Calculated properties

* the gas-phase dissociative ionization e⁻ + Zn(nPr) → Zn + nPr⁺ (rearranged) + 2 e⁻: ωB97M-V//ωB97X-D3(BJ) (remark: not checked against measurements) thermodynamic threshold (T = 0 K) 7.54 eV
* gas-phase dissociative electron attachment e⁻ + HfCpBr2 → HfBr2 + Cp⁻: ωB97M-V//ωB97X-D3(BJ) (remark: not checked against measurements; spin-contaminated) thermodynamic threshold (T = 0 K) 2.82 eV
* gas-phase ion-pair formation e⁻ + Ga(tBu) → Ga⁺ + tBu⁻ + e⁻: PBE0-D3(BJ)//ωB97X-D3(BJ) (remark: not checked against measurements) thermodynamic threshold (T = 0 K) 8.31 eV
* gas-phase O⁺ formation via e⁻ + FeO → Fe + O⁺ + 2e⁻: ωB97M-V//ωB97X-D3(BJ) (remark: not checked against measurements) thermodynamic threshold (T = 0 K) 17.60 eV
* gas-phase dissociative ionization e⁻ + SnMe3(SiMe3) → SnMe3⁺ + SiMe3 + 2 e⁻: r2SCAN-D4//ωB97X-D3(BJ) (remark: not checked against measurements) thermodynamic threshold (T = 0 K) 9.10 eV
* electron-impact ion-pair formation from gas-phase InFBr2 giving InFBr⁺ and Br⁻: B2GP-PLYP-D3(BJ)//ωB97X-D3(BJ) (remark: not checked against measurements) thermodynamic threshold (T = 0 K) 8.22 eV
* the gas-phase dissociative ionization e⁻ + SiF(OH)2 → Si(OH)2⁺ + F + 2 e⁻: CCSD(T)//ωB97X-D3(BJ) (remark: not checked against measurements) thermodynamic threshold (T = 0 K) 13.68 eV
* the gas-phase dissociative electron attachment e⁻ + SnMe2 → SnMe + CH3⁻: r2SCAN-D4//ωB97X-D3(BJ) (remark: not checked against measurements) thermodynamic threshold (T = 0 K) 2.29 eV
* the gas-phase dissociative electron attachment e⁻ + ZnMe(tBu) → Zn(tBu) + CH3⁻: PBE0-D3(BJ)//ωB97X-D3(BJ) (remark: not checked against measurements) thermodynamic threshold (T = 0 K) 2.91 eV
* gas-phase dissociative electron attachment e⁻ + GeMe(vinyl) → GeMe + C2H3⁻: ωB97M-V//ωB97X-D3(BJ) (remark: not checked against measurements) thermodynamic threshold (T = 0 K) 2.48 eV
* gas-phase dissociative electron attachment e⁻ + Pt(MeCp)Me3 → Pt(MeCp)Me2 + CH3⁻: ωB97M-V//ωB97X-D3(BJ) (remark: not checked against measurements) thermodynamic threshold (T = 0 K) 2.16 eV
* neutral loss of NH2 on electron ionization of gaseous SnF(NH2)2 (products: SnF(NH2)⁺ + NH2 + 2 e⁻): r2SCAN-D4//ωB97X-D3(BJ) (remark: not checked against measurements) thermodynamic threshold (T = 0 K) 10.17 eV
* gas-phase OH⁺ formation via e⁻ + GeF(OH)3 → GeF(OH)2 + OH⁺ + 2e⁻: PBE0-D3(BJ)//ωB97X-D3(BJ) (remark: not checked against measurements) thermodynamic threshold (T = 0 K) 17.22 eV
* the gas-phase dissociative ionization e⁻ + GeMe2(OMe)2 → GeMe(OMe)2⁺ + CH3 + 2 e⁻: PBE0-D3(BJ)//ωB97X-D3(BJ) (remark: not checked against measurements) thermodynamic threshold (T = 0 K) 9.95 eV
* dissociation of an isolated RuF2Cl2 molecule into RuF2Cl and Cl⁻ upon capture of a free electron: CCSD(T)//ωB97X-D3(BJ) (remark: not checked against measurements; some of this molecule's thresholds have a large triples correction; a ground state's spin is unsure) thermodynamic threshold (T = 0 K) -1.42 eV
* electron-impact ion-pair formation from gas-phase PtI3 giving PtI2⁺ and I⁻: ωB97M-V//ωB97X-D3(BJ) (remark: not checked against measurements) thermodynamic threshold (T = 0 K) 7.52 eV
* the gas-phase dissociative electron attachment e⁻ + SnMeI2 → SnMeI + I⁻: PBE0-D3(BJ)//ωB97X-D3(BJ) (remark: not checked against measurements) thermodynamic threshold (T = 0 K) -1.41 eV
* the gas-phase dissociative electron attachment e⁻ + Al(NCO)3 → Al(NCO)2⁻ + NCO: CCSD(T)//ωB97X-D3(BJ) (remark: not checked against measurements) thermodynamic threshold (T = 0 K) 2.87 eV
* the gas-phase dissociative electron attachment e⁻ + MoCl4(NEtMe) → MoCl4⁻ + NEtMe: ωB97M-V//ωB97X-D3(BJ) (remark: not checked against measurements) thermodynamic threshold (T = 0 K) -1.22 eV
* gas-phase dissociative ionization e⁻ + CH2FCF2 → CH2=CF2 + F⁺ + 2 e⁻, parent molecule: 1,1,2-trifluoroethyl radical: B2GP-PLYP-D3(BJ)//ωB97X-D3(BJ) (remark: not checked against measurements) thermodynamic threshold (T = 0 K) 19.32 eV
* gas-phase dissociative electron attachment e⁻ + Ta(NMe2) → Ta + NMe2⁻: CCSD(T)//ωB97X-D3(BJ) (remark: not checked against measurements; an atom's spin-orbit lowering may be too small) thermodynamic threshold (T = 0 K) 3.05 eV
* the gas-phase dissociative ionization e⁻ + GaCl2(StBu) → GaCl2⁺ + StBu + 2 e⁻: ωB97M-V//ωB97X-D3(BJ) (remark: not checked against measurements) thermodynamic threshold (T = 0 K) 11.45 eV
* electron-impact ion-pair formation from gas-phase RuH2(PF3)4 giving RuH(PF3)4⁺ and H⁻: PBE0-D3(BJ)//ωB97X-D3(BJ) (remark: not checked against measurements) thermodynamic threshold (T = 0 K) 9.78 eV
* gas-phase dissociative ionization e⁻ + Hdmap → (CH3)2NCH2C(CH3)OH + H⁺ + 2 e⁻, parent molecule: 1-dimethylamino-2-propanol: B2GP-PLYP-D3(BJ)//ωB97X-D3(BJ) (remark: this method's mean absolute error is over its lab check's limit) thermodynamic threshold (T = 0 K) 17.38 eV
* dissociation of an isolated NbF4 molecule into NbF3 and F⁻ upon capture of a free electron: PBE0-D3(BJ)//ωB97X-D3(BJ) (remark: not checked against measurements; a ground state's spin is unsure) thermodynamic threshold (T = 0 K) 2.38 eV
* gas-phase dissociative ionization e⁻ + Ti(MeCp)F3 → TiF3⁺ + MeCp + 2 e⁻: ωB97M-V//ωB97X-D3(BJ) (remark: not checked against measurements) thermodynamic threshold (T = 0 K) 12.47 eV
* electron-impact ion-pair formation from gas-phase SnOCl2 giving SnCl2⁺ and O⁻: ωB97M-V//ωB97X-D3(BJ) (remark: not checked against measurements) thermodynamic threshold (T = 0 K) 10.65 eV
* neutral loss of CO on electron ionization of gaseous W(CO)3 (products: W(CO)2⁺ + CO + 2 e⁻): ωB97M-V//ωB97X-D3(BJ) (remark: not checked against measurements; unsure, as CCSD(T) disagrees; a ground state's spin is unsure) thermodynamic threshold (T = 0 K) 9.69 eV
* gas-phase dissociative electron attachment e⁻ + Ir(acac)(chd) → Ir(chd)⁻ + acac, acac: acetylacetonato, chd: 1,3-cyclohexadiene: PBE0-D3(BJ)//ωB97X-D3(BJ) (remark: not checked against measurements) thermodynamic threshold (T = 0 K) 4.46 eV
* the gas-phase ion-pair formation e⁻ + CF2I → CFI⁺ + F⁻ + e⁻: PBE0-D3(BJ)//ωB97X-D3(BJ) (remark: not checked against measurements) thermodynamic threshold (T = 0 K) 10.24 eV
* the gas-phase dissociative ionization e⁻ + AuH → Au + H⁺ + 2 e⁻: r2SCAN-D4//ωB97X-D3(BJ) (remark: not checked against measurements) thermodynamic threshold (T = 0 K) 16.83 eV
* gas-phase dissociative ionization e⁻ + ZrCl3(NHMe) → ZrCl3 + NHMe⁺ (rearranged) + 2 e⁻: r2SCAN-D4//ωB97X-D3(BJ) (remark: not checked against measurements) thermodynamic threshold (T = 0 K) 10.07 eV